First-principles data

With PBEsol, we obtain for ScCoSi in Pnma a total magnetic moment per atom of 0.0 Bohr magnetons per atom. With r²SCAN, we obtain for NdHfGeTaO₈ in C2 a high-frequency dielectric constant ε_∞ of 4.46, a lowest Γ-point optical vibrational wavenumber of 100 1/cm and a maximum phonon frequency ω_max at Γ (with NAC) of 814 1/cm. With r²SCAN+rVV10, we obtain for AgCdBeBS₄ in I4̄ a cell volume per atom of 17 Å^3/atom. Calculations on Li₄Sr₄Sb₃As in Pmn2₁ with the study of doping limits (r²SCAN+rVV10, against HSE06's band edges) yield an E_CBM − E_pin for n-type doping of -0.29 eV and a p-type Fermi level limit above E_v of -0.86 eV. With r²SCAN+U, we obtain for LiY₇Ni₇TiF₄₀ in P1 a ΔH_f of -3.5 eV atom⁻¹. Calculations on ZnGa8Al3As12 in P-42m with r²SCAN yield a bulk elastic modulus of 72 GPa. With r²SCAN, we obtain for CuAu3Al2 in P4mm a ΔH_f of -0.3 eV atom⁻¹. Calculations on La₃O₄ (011̄2) in R3̄m with r²SCAN yield a surface energy per unit area of 0.7 J m⁻². Calculations on La₄Y₂O₉ in C2/m with HSE06 yield a calculated E_g of 5.4 eV. With r²SCAN, we obtain for Ba₆PdTi₂₃O₅₄ in Pm a total magnetic moment per atom of 0.0 Bohr magnetons per atom. Calculations on the neutral point defect Vac_O in GdAuO₃ in Pbcm with r²SCAN yield a change in total cell magnetization due to one vacancy of 0.00 μB. With r²SCAN, we obtain for BaLaTh2Sb3Te in P4/mmm a bulk elastic modulus of 59 GPa. With r²SCAN, we obtain for HfMo₂In₂C₂ in P6₃/mmc a modulus of elasticity in shear of 81 GPa and a tensile modulus of 208 GPa. Calculations on PbNdMgTaO₆ in R3 with HSE06 (remark: 4f levels left out) yield a calculated E_g of 4.7 eV. Calculations on the (331) surface of Pd8Cu7In3 in Cmmm with r²SCAN+rVV10 yield a surface energy per unit area of 1.6 J m⁻². Calculations on Hf₉Co₆Sb₁₀ in P4̄ with r²SCAN+rVV10 yield a cell volume per atom of 21 Å^3/atom.